compound; space group; theory; ΔH_mix relative to Ag2GeSeTe2 (Cmc21) and Ag2SiSeTe2 (Cmc21) [meV/atom]
Ag4SiGeSe2Te4; Cm, No. 8; HSE06 hybrid DFT; -0.824